{"formula": "WMo₂Se₆", "case": "2D sheet", "xc": "LAK", "E_vac − E_VBM [eV]": 5.38}
{"formula": "Al₅NP₃As(100)", "sg": "No. 44", "case": "7.5 Å thin film", "xc": "PBEsol", "E_vac − E_VBM [eV]": 5.19}
{"formula": "Cu₂HfS₂Se(001)", "sg": "No. 12", "case": "13.3 Å thin film", "xc": "vdW-DF3-opt2", "E_vac − E_VBM [eV]": 4.79}
{"formula": "DySBr", "sg": "No. 59", "case": "2D sheet, 1-layer slab", "xc": "HSE06+D3(BJ)", "remark": "doubtful: this k-mesh is coarse for a metal", "E_vac − E_VBM [eV]": 7.43}
{"formula": "CdI2-type vanadium dibromide", "case": "2D sheet, 1-layer slab", "xc": "LAK", "remark": "not the ground state", "E_vac − E_VBM [eV]": 5.41}
{"formula": "CsCoF3", "sg": "P63/mmc", "case": "(11-20) surface, 9.3 Å film", "xc": "r2SCAN", "E_vac − E_VBM [eV]": 4.15}
{"formula": "Ba₂HfSe₄(100)", "sg": "No. 139", "case": "12.8 Å thin film", "xc": "HISS", "E_vac − E_VBM [eV]": 5.11}
{"formula": "LuVO4", "sg": "P2/c", "case": "(001) surface, 10.1 Å film", "xc": "HSE06", "E_vac − E_VBM [eV]": 8.39}
{"formula": "Y₂CS(11-20)", "sg": "No. 194", "case": "5.5 Å thin film", "xc": "HSE06", "E_vac − E_VBM [eV]": 3.52}
{"formula": "dipotassium ditungstate(010)", "sg": "No. 14", "case": "20.6 Å thin film", "xc": "HSE06", "E_vac − E_VBM [eV]": 6.40}
{"formula": "Ga₄AlP₃Sb₂(010)", "sg": "No. 8", "case": "8.1 Å thin film", "xc": "optPBE-vdW", "E_vac − E_VBM [eV]": 5.20}
{"formula": "K₂Pb₂Ge₂O₇(10-10)", "sg": "No. 147", "case": "10.0 Å thin film", "xc": "r2SCAN+rVV10", "E_vac − E_VBM [eV]": 5.05}
{"formula": "Mo₂Se₃Te", "case": "S on the Se site (site 2 of 3) in a sheet, site fraction 1/18", "xc": "HSE06", "remark": "doubtful", "E_vac − E_VBM [eV]": 5.88}
{"formula": "CaZrV2O8", "sg": "I-4m2", "case": "(100) surface, 3.5 Å film", "xc": "r2SCAN+D3(BJ)-ATM", "E_vac − E_VBM [eV]": 7.40}
{"formula": "Pb4SSe2Te", "sg": "C2/m", "case": "(001) surface, 21.3 Å film", "xc": "PBEsol", "E_vac − E_VBM [eV]": 5.12}
{"formula": "Ga₄AlP₃As₂(11-20)", "sg": "No. 160", "case": "5.9 Å thin film", "xc": "LDA", "E_vac − E_VBM [eV]": 5.53}